First-principles data

[r2SCAN] BiRu2Sc, film with its surfaces parallel to the (110) planes, ≈9-Å-thick layer (remark: doubtful): mean density of states in a window of roughly ±0.2 eV centred on EF = 0.573 states/eV per atom
[r2SCAN+rVV10] hexagonal GaNiTa in P-62m, (10-10) face, 16.3 Å thick: mean density of states in a window of roughly ±0.2 eV centred on EF = 0.646 states/eV per atom
[r2SCAN] tetragonal Al3Sc2La in P4/mmm, (1 1 0) face, 9.8 Å thick: mean density of states in a window of roughly ±0.2 eV centred on EF = 0.505 states/eV per atom
[r2SCAN] monoclinic Pt5Ge in C2/m, (1 1 0) face, 4.5 Å thick: mean density of states in a window of roughly ±0.2 eV centred on EF = 1.095 states/eV per atom
[rev-vdW-DF2] tetragonal WSi in P4/nmm, (1 0 0) face, 11.0 Å thick: mean density of states in a window of roughly ±0.2 eV centred on EF = 0.518 states/eV per atom
[BLYP] rhombohedral Zn4CuAu2 in R-3m, (0001) face, 13.6 Å thick: mean density of states in a window of roughly ±0.2 eV centred on EF = 0.282 states/eV per atom
[PBEsol] NpTe in Pm-3m, (110) surface, 15.7 Å film: mean density of states in a window of roughly ±0.2 eV centred on EF = 3.359 states/eV per atom, spin polarization around the Fermi energy = 92.61 %, maximum atom-resolved spin moment = 4.164 Bohr magnetons
[PBEsol] monoclinic In2Ag2Au3 in C2/m, (1 0 0) face, 5.9 Å thick: mean density of states in a window of roughly ±0.2 eV centred on EF = 0.492 states/eV per atom
[r2SCAN] orthorhombic AlCu3Ti2 in Cmmm: mean density of states in a window of roughly ±0.2 eV centred on EF = 0.546 states/eV per atom, spin polarization around the Fermi energy = 18.11 %, maximum atom-resolved spin moment = 0.663 Bohr magnetons
[HSE06] orthorhombic FeMnB2 in Amm2, (0 1 0) face, 4.3 Å thick: mean density of states in a window of roughly ±0.2 eV centred on EF = 0.289 states/eV per atom, spin polarization around the Fermi energy = -32.88 %, maximum atom-resolved spin moment = 3.658 Bohr magnetons
[r2SCAN] tetragonal Al4NiIrRu4 in P4mm: mean density of states in a window of roughly ±0.2 eV centred on EF = 0.759 states/eV per atom
[LDA] tetragonal Zn2IrMg in I-4m2, (1 0 0) face, 5.6 Å thick (remark: doubtful): mean density of states in a window of roughly ±0.2 eV centred on EF = 0.396 states/eV per atom
[r2SCAN+SOC] tetragonal AlGa3Ca in I4mm, (1 0 0) face, 6.5 Å thick: mean density of states in a window of roughly ±0.2 eV centred on EF = 0.458 states/eV per atom
[r2SCAN] CoTi2, film with its surfaces parallel to the (001) planes, ≈10-Å-thick layer, film plane {100} in the underlying cubic frame: mean density of states in a window of roughly ±0.2 eV centred on EF = 1.235 states/eV per atom, spin polarization around the Fermi energy = 61.34 %, maximum atom-resolved spin moment = 1.070 Bohr magnetons
[PBEsol] rhombohedral Cu6Ag in R-3, (11-20) face, 3.4 Å thick: mean density of states in a window of roughly ±0.2 eV centred on EF = 0.310 states/eV per atom
[TASK] rhombohedral Ag2Au2Mg3 in R-3m, (11-20) face, 9.2 Å thick (remark: doubtful): mean density of states in a window of roughly ±0.2 eV centred on EF = 0.262 states/eV per atom